Relaxed structures from a DFT study of CH4 adsorbed on α-quartz SiO2(0001) with 9.7 F per nm²

They can include metastable forms and reference structures, such as a clean host or a free molecule. Learned potentials proposed many of the starting structures, and made any amorphous part.

A slab (CF14H18O70Si35), relaxed in r2SCAN+rVV10 with the first 56 atoms held:
138
Lattice="12.8783 0 0 -6.4392 11.153 0 0 0 27" pbc="T T F"
O 4.898 0.035 5
H 0.004 0.703 5.009
O 0.299 1.628 5
H 8.283 2.296 5.009
O 8.578 3.221 5
H 3.683 3.89 5.009
O 3.978 4.815 5
H -0.916 5.483 5.009
O -0.621 6.408 5
H 7.363 7.076 5.009
O 7.658 8.001 5
H 2.764 8.669 5.009
O 3.058 9.595 5
H -1.836 10.263 5.009
H 6.634 0.006 5.192
H 2.035 1.599 5.192
H 10.314 3.192 5.192
H 5.714 4.786 5.192
H 1.115 6.379 5.192
H -3.485 7.972 5.192
H 4.794 9.565 5.192
O 7.541 0.274 5.441
O 2.942 1.867 5.441
O -1.658 3.46 5.441
O 6.621 5.053 5.441
O 2.022 6.647 5.441
O -2.578 8.24 5.441
O 5.701 9.833 5.441
Si 4.106 0.968 6.098
Si -0.493 2.562 6.098
Si 7.786 4.155 6.098
Si 3.187 5.748 6.098
Si -1.413 7.341 6.098
Si 6.866 8.935 6.098
Si 2.267 10.528 6.098
O 9.677 0.513 6.697
O 5.077 2.107 6.697
O 0.478 3.7 6.697
O 8.757 5.293 6.697
O 4.157 6.887 6.697
O -0.442 8.48 6.697
O -5.042 10.073 6.697
O -0.869 1.538 7.291
O 7.41 3.131 7.291
O 2.81 4.724 7.291
O -1.789 6.317 7.291
O 6.49 7.911 7.291
O 1.891 9.504 7.291
O -2.709 11.097 7.291
Si 10.744 0.739 7.89
Si 6.144 2.333 7.89
Si 1.545 3.926 7.89
Si -3.054 5.519 7.89
Si 5.224 7.113 7.89
Si 0.625 8.706 7.89
Si -3.974 10.299 7.89
O 6.643 0.921 8.488
O 2.042 2.515 8.49
O 10.319 4.107 8.49
O 5.72 5.702 8.491
O 1.121 7.294 8.488
O -3.482 8.887 8.493
O 4.802 10.481 8.49
O 10.044 1.575 9.086
O 5.448 3.168 9.087
O 0.844 4.761 9.084
O 9.126 6.356 9.086
O 4.527 7.95 9.086
O -0.072 9.542 9.086
O -4.673 11.136 9.085
Si 1.715 1.478 9.686
Si 9.993 3.07 9.687
Si 5.393 4.663 9.687
Si 0.793 6.257 9.684
Si -3.806 7.85 9.69
Si 4.476 9.445 9.688
Si -0.122 11.038 9.685
O 4.85 0.153 10.297
O 0.249 1.742 10.301
O 8.528 3.337 10.304
O 3.923 4.921 10.296
O -0.673 6.524 10.297
O 7.609 8.113 10.313
O 3.01 9.71 10.303
O 7.405 0.078 10.865
O 2.804 1.669 10.866
O -1.795 3.264 10.864
O 6.48 4.856 10.868
O 1.882 6.448 10.863
O -2.716 8.043 10.868
O 5.566 9.64 10.866
Si 4.113 0.965 11.486
Si -0.487 2.56 11.487
Si 7.789 4.153 11.49
Si 3.191 5.743 11.481
Si -1.406 7.339 11.487
Si 6.869 8.934 11.496
Si 2.273 10.526 11.489
O 9.688 0.505 12.098
O 5.087 2.099 12.095
O 0.489 3.693 12.094
O 8.766 5.285 12.099
O 4.174 6.874 12.076
O -0.43 8.47 12.096
O -5.033 10.065 12.106
O -0.867 1.551 12.686
O 7.408 3.145 12.689
O 2.812 4.739 12.685
O -1.784 6.324 12.683
O 6.478 7.929 12.695
O 1.891 9.516 12.687
O -2.702 11.102 12.679
Si 10.809 0.654 13.245
Si 6.206 2.245 13.244
Si 1.611 3.84 13.241
Si -2.981 5.42 13.238
Si 5.269 7.037 13.246
Si 0.691 8.616 13.243
Si -3.906 10.214 13.248
F 6.775 0.833 13.64
F 2.18 2.428 13.636
F 10.466 4.004 13.619
F 1.26 7.204 13.637
F -3.34 8.802 13.648
F 4.941 10.397 13.645
F 5.838 5.634 13.671
F 10.182 1.282 14.53
F 5.577 2.872 14.529
F 0.982 4.465 14.527
F 9.283 6.034 14.536
F 4.592 7.673 14.502
F 0.063 9.241 14.529
F -4.519 10.863 14.529
H 7.638 7.781 15.389
H 6.562 9.135 15.825
C 7.183 8.33 16.212
H 6.57 7.653 16.803
H -4.906 8.747 16.834

A slab (CF14H18O70Si35), relaxed in r2SCAN+rVV10 with the first 56 atoms held:
138
Lattice="12.8783 0 0 -6.4392 11.153 0 0 0 27" pbc="T T F"
O 4.898 0.035 5
H 0.004 0.703 5.009
O 0.299 1.628 5
H 8.283 2.296 5.009
O 8.578 3.221 5
H 3.683 3.89 5.009
O 3.978 4.815 5
H -0.916 5.483 5.009
O -0.621 6.408 5
H 7.363 7.076 5.009
O 7.658 8.001 5
H 2.764 8.669 5.009
O 3.058 9.595 5
H -1.836 10.263 5.009
H 6.634 0.006 5.192
H 2.035 1.599 5.192
H 10.314 3.192 5.192
H 5.714 4.786 5.192
H 1.115 6.379 5.192
H -3.485 7.972 5.192
H 4.794 9.565 5.192
O 7.541 0.274 5.441
O 2.942 1.867 5.441
O -1.658 3.46 5.441
O 6.621 5.053 5.441
O 2.022 6.647 5.441
O -2.578 8.24 5.441
O 5.701 9.833 5.441
Si 4.106 0.968 6.098
Si -0.493 2.562 6.098
Si 7.786 4.155 6.098
Si 3.187 5.748 6.098
Si -1.413 7.341 6.098
Si 6.866 8.935 6.098
Si 2.267 10.528 6.098
O 9.677 0.513 6.697
O 5.077 2.107 6.697
O 0.478 3.7 6.697
O 8.757 5.293 6.697
O 4.157 6.887 6.697
O -0.442 8.48 6.697
O -5.042 10.073 6.697
O -0.869 1.538 7.291
O 7.41 3.131 7.291
O 2.81 4.724 7.291
O -1.789 6.317 7.291
O 6.49 7.911 7.291
O 1.891 9.504 7.291
O -2.709 11.097 7.291
Si 10.744 0.739 7.89
Si 6.144 2.333 7.89
Si 1.545 3.926 7.89
Si -3.054 5.519 7.89
Si 5.224 7.113 7.89
Si 0.625 8.706 7.89
Si -3.974 10.299 7.89
O 6.636 0.922 8.494
O 2.041 2.515 8.49
O 10.323 4.107 8.488
O 5.721 5.702 8.49
O 1.119 7.294 8.49
O -3.479 8.887 8.492
O 4.801 10.48 8.488
O 10.047 1.575 9.086
O 5.445 3.17 9.085
O 0.846 4.762 9.086
O 9.128 6.354 9.087
O 4.523 7.948 9.084
O -0.073 9.543 9.086
O -4.671 11.136 9.085
Si 1.716 1.478 9.687
Si 9.996 3.071 9.685
Si 5.394 4.665 9.687
Si 0.794 6.257 9.687
Si -3.806 7.849 9.687
Si 4.472 9.443 9.684
Si -0.127 11.037 9.691
O 4.849 0.147 10.314
O 0.25 1.742 10.303
O 8.53 3.338 10.297
O 3.929 4.93 10.302
O -0.672 6.523 10.305
O 7.602 8.107 10.295
O 3.007 9.711 10.298
O 7.403 0.077 10.868
O 2.806 1.674 10.865
O -1.794 3.264 10.865
O 6.483 4.856 10.866
O 1.884 6.451 10.864
O -2.72 8.043 10.869
O 5.561 9.634 10.863
Si 4.109 0.968 11.496
Si -0.487 2.559 11.489
Si 7.793 4.151 11.486
Si 3.192 5.747 11.488
Si -1.41 7.34 11.49
Si 6.87 8.929 11.481
Si 2.273 10.526 11.487
O 9.688 0.504 12.097
O 5.084 2.099 12.107
O 0.489 3.691 12.098
O 8.767 5.285 12.095
O 4.168 6.88 12.095
O -0.434 8.472 12.1
O -5.025 10.06 12.074
O -0.868 1.549 12.687
O 7.416 3.136 12.679
O 2.812 4.738 12.687
O -1.791 6.331 12.69
O 6.492 7.925 12.685
O 1.894 9.511 12.683
O -2.722 11.117 12.696
Si 10.81 0.649 13.243
Si 6.211 2.249 13.248
Si 1.61 3.841 13.245
Si -2.993 5.431 13.244
Si 5.29 7.026 13.241
Si 0.697 8.608 13.239
Si -3.931 10.225 13.246
F 2.181 2.431 13.646
F 10.455 4.02 13.641
F 5.859 5.614 13.636
F 1.266 7.192 13.621
F 4.939 10.39 13.637
F 6.776 0.836 13.65
F -3.362 8.822 13.672
F 10.183 1.274 14.53
F 5.598 2.897 14.53
F 0.982 4.469 14.53
F 9.256 6.058 14.529
F 4.663 7.651 14.528
F 0.082 9.223 14.536
F -4.611 10.86 14.5
H -1.578 10.972 15.394
H 3.784 1.173 15.827
C 4.405 0.369 16.215
H 5.194 0.788 16.837
H -2.647 10.846 16.807

A slab (CF14H18O70Si35), relaxed in r2SCAN+rVV10 with the first 56 atoms held:
138
Lattice="12.8783 0 0 -6.4392 11.153 0 0 0 27" pbc="T T F"
O 4.898 0.035 5
H 0.004 0.703 5.009
O 0.299 1.628 5
H 8.283 2.296 5.009
O 8.578 3.221 5
H 3.683 3.89 5.009
O 3.978 4.815 5
H -0.916 5.483 5.009
O -0.621 6.408 5
H 7.363 7.076 5.009
O 7.658 8.001 5
H 2.764 8.669 5.009
O 3.058 9.595 5
H -1.836 10.263 5.009
H 6.634 0.006 5.192
H 2.035 1.599 5.192
H 10.314 3.192 5.192
H 5.714 4.786 5.192
H 1.115 6.379 5.192
H -3.485 7.972 5.192
H 4.794 9.565 5.192
O 7.541 0.274 5.441
O 2.942 1.867 5.441
O -1.658 3.46 5.441
O 6.621 5.053 5.441
O 2.022 6.647 5.441
O -2.578 8.24 5.441
O 5.701 9.833 5.441
Si 4.106 0.968 6.098
Si -0.493 2.562 6.098
Si 7.786 4.155 6.098
Si 3.187 5.748 6.098
Si -1.413 7.341 6.098
Si 6.866 8.935 6.098
Si 2.267 10.528 6.098
O 9.677 0.513 6.697
O 5.077 2.107 6.697
O 0.478 3.7 6.697
O 8.757 5.293 6.697
O 4.157 6.887 6.697
O -0.442 8.48 6.697
O -5.042 10.073 6.697
O -0.869 1.538 7.291
O 7.41 3.131 7.291
O 2.81 4.724 7.291
O -1.789 6.317 7.291
O 6.49 7.911 7.291
O 1.891 9.504 7.291
O -2.709 11.097 7.291
Si 10.744 0.739 7.89
Si 6.144 2.333 7.89
Si 1.545 3.926 7.89
Si -3.054 5.519 7.89
Si 5.224 7.113 7.89
Si 0.625 8.706 7.89
Si -3.974 10.299 7.89
O 6.637 0.921 8.492
O 2.041 2.514 8.489
O 10.32 4.107 8.489
O 5.721 5.701 8.489
O 1.12 7.294 8.489
O -3.479 8.887 8.491
O 4.802 10.48 8.488
O 10.046 1.575 9.086
O 5.446 3.169 9.085
O 0.846 4.762 9.086
O 9.128 6.355 9.087
O 4.524 7.948 9.085
O -0.074 9.542 9.086
O -4.671 11.136 9.086
Si 1.717 1.478 9.687
Si 9.995 3.071 9.686
Si 5.395 4.665 9.686
Si 0.794 6.257 9.686
Si -3.804 7.85 9.688
Si 4.474 9.444 9.684
Si -0.127 11.037 9.689
O 4.848 0.147 10.31
O 0.251 1.743 10.303
O 8.529 3.336 10.301
O 3.929 4.93 10.3
O -0.671 6.522 10.303
O 7.605 8.109 10.299
O 3.008 9.711 10.297
O 7.403 0.077 10.866
O 2.807 1.675 10.864
O -1.794 3.264 10.864
O 6.484 4.858 10.864
O 1.885 6.451 10.863
O -2.717 8.043 10.869
O 5.562 9.634 10.863
Si 4.11 0.967 11.493
Si -0.486 2.56 11.489
Si 7.792 4.154 11.487
Si 3.193 5.747 11.486
Si -1.408 7.339 11.489
Si 6.871 8.93 11.484
Si 2.274 10.526 11.485
O 9.689 0.505 12.093
O 5.089 2.097 12.103
O 0.489 3.693 12.097
O 8.767 5.287 12.094
O 4.169 6.881 12.092
O -0.43 8.47 12.099
O -5.029 10.063 12.082
O -0.868 1.55 12.687
O 7.412 3.144 12.685
O 2.813 4.737 12.684
O -1.789 6.331 12.689
O 6.491 7.925 12.687
O 1.897 9.512 12.682
O -2.721 11.116 12.693
Si 10.809 0.651 13.242
Si 6.214 2.244 13.246
Si 1.611 3.84 13.242
Si -2.992 5.432 13.243
Si 5.288 7.026 13.241
Si 0.702 8.605 13.237
Si -3.931 10.228 13.249
F 6.788 0.832 13.636
F 2.182 2.429 13.639
F 10.454 4.019 13.638
F 5.856 5.613 13.636
F 1.275 7.19 13.616
F 4.938 10.391 13.636
F -3.363 8.824 13.675
F 10.18 1.275 14.528
F 5.595 2.873 14.534
F 0.985 4.467 14.529
F 9.258 6.058 14.528
F 4.659 7.651 14.527
F 0.088 9.217 14.536
F -4.601 10.87 14.505
H -1.637 10.995 15.258
C 4.469 0.17 16.24
H 3.907 1.098 16.15
H -2.602 10.556 16.682
H 5.343 0.33 16.868
